Calculated properties

GaEt3 adsorbed on bare RuAl(110), coverage 1.00 per nm², intact by r2SCAN+rVV10 (remark: partly dissociated, with a bond stretched by over 18%; at best metastable, as a reacted form is lower in r2SCAN+rVV10) → shortest bond from adsorbate Ga to surface Ru 2.53 Å, shortest bond from adsorbate Ga to surface Al 2.64 Å, shortest bond from adsorbate C to surface Ru 2.29 Å, shortest bond from adsorbate H to surface Ru 2.02 Å, maximum change in Ga–C bond length upon adsorption 0.414 Å, maximum change in C–H bond length upon adsorption 0.037 Å